Simulation summary

| crystal | space group | system | functional | remark | result |
|---|---|---|---|---|---|
| ZrHfSi2O8 | No. 119 | Bi on the Si site (BiSi) (site 2 of 2), site fraction 1/6 | AM05 | - | total spin moment per cell 1 μ_B; highest spin magnetic moment among all atomic sites 0.266 μ_B |
| Rb2ClI | No. 123 | S on the Cl site (SCl), site fraction 1/8 | DFT (PBEsol) | - | total spin moment per cell 1 μ_B |
| ZrNCl | - | neutral vacant Zr site (VZr) in a sheet, supercell of 24 atoms | DFT (PBEsol) | doubtful | total spin moment per cell 2 μ_B |
| rhombohedral FeBiO3 | - | P on the O site (PO), site fraction 1/18 | r²SCAN+rVV10 | - | total spin moment per cell 1 μ_B; highest spin magnetic moment among all atomic sites 3.748 μ_B |
| CrCuS2 | No. 160 | neutral vacant Cu site (VCu), supercell of 28 atoms | r2SCAN meta-GGA | doubtful: the moment doesn't fit the electron count, so bands are partly filled on this k-mesh | total spin moment per cell 20.15 μ_B; highest spin magnetic moment among all atomic sites 2.811 μ_B |
| open-framework Si (Si24) | Cmcm | neutral Si vacancy (site 1 of 3), 36-atom cell | SCC-DFTB (tight binding) | doubtful: the moment doesn't fit the electron count, so bands are partly filled on this k-mesh | total spin moment per cell 0.845 μ_B; highest spin magnetic moment among all atomic sites 0.527 μ_B |
| cubic Ca3PCl3 | - | Ge on the P site (GeP), site fraction 1/4 | DFT (PBEsol) | - | total spin moment per cell 0.968 μ_B; highest spin magnetic moment among all atomic sites 0.587 μ_B |
| Zn3Mg2O5 | No. 8 | Ag on the Zn site (AgZn) (site 3 of 3), site fraction 1/9 | DFT (PBEsol) | doubtful: it relaxed to a cell whose proportions differ from the given one's by over 8% | total spin moment per cell 0.750 μ_B; highest spin magnetic moment among all atomic sites 0.206 μ_B |
| ZnSn2O3 | No. 11 | Ga on the Zn site (GaZn), site fraction 1/4 | PBE+D3(BJ) | - | total spin moment per cell 1 μ_B; highest spin magnetic moment among all atomic sites 0.275 μ_B |
| InGaSSe | R3m | Cl substituting for S (next to 3 In), 1 in 8 | DFT-LDA | doubtful: the moment doesn't fit the electron count, so bands are partly filled on this k-mesh | total spin moment per cell 0.555 μ_B; highest spin magnetic moment among all atomic sites 0.092 μ_B |
| ZrHf2S3Se3 | No. 156 | Nb on the Hf site (NbHf) (site 2 of 2), doped with 12.5% niobium | r²SCAN+D3(BJ) | - | total spin moment per cell 0.997 μ_B; highest spin magnetic moment among all atomic sites 0.657 μ_B |
| lithium niobite (NbLiO2) | - | Ti on the Nb site (TiNb), +1% biaxial strain in the (0001) plane, 1/8 doping | DFT (PBE) | doubtful | total spin moment per cell 0.117 μ_B; highest spin magnetic moment among all atomic sites 0.044 μ_B |